DFT results

[r2SCAN meta-GGA] trigonal Ru16O48N in P321, #150, spin polarisation off: crystallographic density Dx = 5.83 g/cc, cohesive energy = 4.52 eV atom⁻¹, DOS(EF) = 0.458 per eV per atom
[r2SCAN+rVV10] CaLaMgTaO6 in Pc: crystallographic density Dx = 6.53 g/cc, energy relative to competing phases = -25 meV/atom, cohesive energy = 6.83 eV atom⁻¹
[r2SCAN meta-GGA] trigonal Bi15Ba8SbO48 in P312, #149: crystallographic density Dx = 6.79 g/cc, energy relative to competing phases = 1 meV/atom, cohesive energy = 4.13 eV atom⁻¹
[r2SCAN+D4] trigonal Er2SbCl2 in P-3m1, #164: crystallographic density Dx = 6.44 g/cc, energy relative to competing phases = 86 meV/atom, DOS(EF) = 0.29 per eV per atom
[r2SCAN meta-GGA] PtGaSn in F-43m: crystallographic density Dx = 10.62 g/cc, energy relative to competing phases = -6 meV/atom, cohesive energy = 4.47 eV atom⁻¹, DOS(EF) = 0.30 per eV per atom
[r2SCAN+rVV10] monoclinic KTaP2O8 in C2/m, #12: crystallographic density Dx = 3.93 g/cc, energy relative to competing phases = -5 meV/atom, cohesive energy = 5.96 eV atom⁻¹
[r2SCAN meta-GGA] monoclinic strontium cadmium oxide Sr2CdO3 in C2/c, #15: crystallographic density Dx = 5.47 g/cc, energy relative to competing phases = 110 meV/atom, cohesive energy = 4.49 eV atom⁻¹
[r2SCAN meta-GGA] Ag2ZnSnS4 in I-4: crystallographic density Dx = 4.77 g/cc, energy relative to competing phases = -12 meV/atom, cohesive energy = 3.27 eV atom⁻¹; vs experimental value: density = 4.822 g/cm³ (pirquitasite, X-ray density, natural mineral)
[r2SCAN meta-GGA] orthorhombic Sr-Rh-Cu compound Sr2RhCu in Amm2, #38: crystallographic density Dx = 5.29 g/cc, energy relative to competing phases = 38 meV/atom, cohesive energy = 3.41 eV atom⁻¹, DOS(EF) = 0.37 per eV per atom
[r2SCAN+rVV10] orthorhombic rubidium mercury telluride Rb2Hg3Te4 in Pbcn, #60: crystallographic density Dx = 6.64 g/cc, energy relative to competing phases = -27 meV/atom, cohesive energy = 2.15 eV atom⁻¹
[r2SCAN meta-GGA] cubic Sc-Zr compound ScZr3 in Pm-3m, #221: crystallographic density Dx = 5.65 g/cc, energy relative to competing phases = 80 meV/atom, cohesive energy = 5.21 eV atom⁻¹, DOS(EF) = 1.51 per eV per atom
[r2SCAN+rVV10] monoclinic silver copper zirconium telluride AgCuZrTe3 in C2/m, #12: crystallographic density Dx = 6.73 g/cc, energy relative to competing phases = -6 meV/atom, cohesive energy = 4.05 eV atom⁻¹